Simulation summary

According to LDA, the (100) surface of Al2BAs3 [Imm2] (11.2 Å film) has an electron affinity of 4.40 eV. According to r²SCAN, AuCu3-type YbPd3 has a D_calc of 12.06 g/cm3.